First-principles data

Crystal  Space group  Case  Functional  Remark  Result
Si–N bond cleavage in Si(NH₂)₃-NHBH₂ (a cluster model of SiBN) by HF₂⁻ in aqueous solution  -  extra explicit waters: 3, etchant: 1 M, mechanism: associative, path: alternative to the lowest found  PBE0-D3(BJ)/SMD//B3LYP-D4  this method missed its lab check; ωB97M-V's Si-N barriers are far below those from measured etch rates  Gibbs free energy barrier at 25 °C (largest rise from the reactants or any preceding minimum) 97.9 kJ mol⁻¹
the gas-phase reaction Ru(dmbd)(CO)2 + Si(NH2)(OSiH3)3 → RuH(NHSi(OSiH3)3)(dmbd)(CO)2  -  second reactant: a molecular model of an amino group on oxide; surface modeled: silicon oxynitride; dmbd: 2,3-dimethylbutadiene  PBE0-D3(BJ)//ωB97X-D3(BJ)  not checked against measurements  ΔH‡(298 K) relative to separated reactants on the singlet surface 57.0 kJ mol⁻¹
SiH2Cl2 adsorbed on β-Si3N4(0001) with 6.0 OH and 6.0 NH per nm²  -  coverage 0.67 per nm², intact  r2SCAN+rVV10  not checked against measurements; the surface is metastable, as it has a lower form  adsorption energy E_ads (negative = exothermic) -0.42 eV
the aqueous cleavage of the Si-N bond of Si(CH3)(NH2)2-NHSiH3 (a cluster model of SiCN) by HF2⁻  -  3 further explicit waters, etchant at 1 mol/L, associative path  ωB97M-V/C-PCM//B3LYP-D4  this method missed its lab check  product-complex free energy at 25 °C, referenced to the free reactants 2.4 kJ mol⁻¹
InGaZnO₄ (amorphous, quench rate = 270 K/ps)  -  Ga atom (neighbours O at 1.82, 1.84, 1.86, 2.02 and 2.24 Å; nearest metal Zn at 2.99 Å; 2.67 Å from the defect) at interstitial H (charge +1; as a hydroxyl; nearest metals Zn at 2.6 Å, Ga at 2.7 Å, In at 2.7 Å, Zn at 2.7 Å and Zn at 2.8 Å)  LAK on r2SCAN geometries  such values missed their lab check; a learned potential made the glass  ⁷¹Ga C_Q -28.6 MHz; quadrupole asymmetry parameter η 0.73
rhenium  P6₃/mmc  slip by 1/3[1-100] on the (0001) plane, 2% biaxial compressive strain in the plane  PBEsol on r2SCAN geometries  not checked against measurements  unstable stacking energy, atoms relaxed only perpendicular to the fault plane 792 mJ/m²; generalized stacking fault energy (GSFE) at the end of the slip path, relaxed only normal to the fault plane 223 mJ/m²
B-tantalum pentoxide  C2/c  Cd dopant on a Ta site  hybrid DFT (HSE06)  the host's gap is unsure  (−3/+1) thermodynamic transition level above the valence band edge 1.59 eV; (−3/+1) thermodynamic transition level below the conduction band edge 3.17 eV
amorphous In-Ga-Zn oxide (In:Ga:Zn = 3:1:1)  -  O atom (bonded to 3 In; 2.62 Å from the defect) at interstitial H (charge -1; as H on metal; nearest metals In at 1.7 Å, In at 2.1 Å, In at 3.1 Å, In at 3.5 Å and Ga at 4.0 Å)  HSE06 on r2SCAN geometries  such values missed their lab check; a learned potential made the glass; usually not the lowest form at this charge; includes a lasting rearrangement of the glass  ¹⁷O C_Q 6.11 MHz
BN  F-43m  As on B's site, charge +1, 1 unpaired electron, no free-carrier scattering, 1e20 defects/cm³  PBEsol (partly with r2SCAN force constants) + T-matrix and Boltzmann transport  the same calculation in r2SCAN missed its lab check on dopants that give free carriers; the defect's scattering is probably a little low; leaves out scattering by the defect's spin or reorientation; from a small supercell, whose images affect the defect strongly  reduction in lattice thermal conductivity at 300 K 64 %; defect-induced thermal resistivity at 300 K 2.1 m K/kW
Al on Ni's site in amorphous Ni50Ta50  -  mean over sites  DFT (r2SCAN)  not checked against measurements; a learned potential made the glass; only 2 sites gave a value; sites were chosen for an easy hop of the host's atom  vacancy binding energy, E_b, with a neighbouring Ni vacancy (positive if attractive) -0.17 eV; barrier to jump into a neighbouring Ni vacancy 1.65 eV
the reaction C2H4* → 2 CH2* on Pt(111)  -  -  optB88-vdW//rev-vdW-DF2  the same calculation in rev-vdW-DF2 missed its lab check  E_TS − E_IS, with the adsorbed reactant as initial state 2.08 eV; energy of the activated complex relative to the reactant in the gas phase 0.62 eV
CH₃C(C)(CH₃)NH₂ on Ni(111)  -  -  rev-vdW-DF2  -  shortest C–Ni bond length between adsorbate and surface 1.83 Å; shortest N–Ni bond length between adsorbate and surface 2.05 Å; longest C-C bond length in the adsorbate 1.53 Å; intramolecular C–N bond length of the adsorbed species 1.53 Å
the third transition state in the aqueous oxidation of the Ge-Te bond of GeH2(OH)-TeGeH3 (a cluster model of GeTe) by H2O2  -  3 further explicit waters, etchant at 1 mol/L, multistep oxidation; at this point: Te-O forms and 2 H transfers  ωB97M-V/SMD//B3LYP-D4  -  Ge-Te WBO (bond to leaving group) 0.83; IAO partial charge of the central Ge 0.81 e; partial charge on the leaving tellurium from intrinsic atomic orbital analysis 0.88 e
Ti(NH₂)Br₃* → Ti(NH₂)Br₂* + Br* on N/Ti-terminated TiN(100)  -  -  harmonic transition-state theory on r2SCAN+rVV10//rev-vdW-DF2  the same calculation in rev-vdW-DF2 missed its lab check on barriers  log10(k_1/s⁻¹), forward step, T = 200 °C 2.7; log10(k_1/s⁻¹), forward step, T = 300 °C 4.5; log10(k_1/s⁻¹), forward step, T = 400 °C 5.8; log10 of the reverse reaction rate per site in s⁻¹ at unit coverages and 300 °C 11.3
interstitial La in organosilicate glass (SiCOH), CH3/Si = 1/3  -  q = +2, midgap Fermi level, mean over the most stable site in each supercell  r2SCAN+rVV10 on r2SCAN geometries  not checked against measurements; the glass is a bond-switching model  incorporation energy with respect to bulk La -0.20 eV; insertion energy relative to an isolated La atom -4.42 eV
Si-terminated TiSi(210) slab with SiHI₃ adsorbed (bulk axes b < c < a)  -  -  optB88-vdW//rev-vdW-DF2  the same calculation in rev-vdW-DF2 missed its lab check; an adsorbate has partly split; some starts fell apart, so it may be short-lived  E_ads (negative if bound) -2.19 eV; E_form (ref. HI(g), SiH₄(g), H₂(g)) -4.26 eV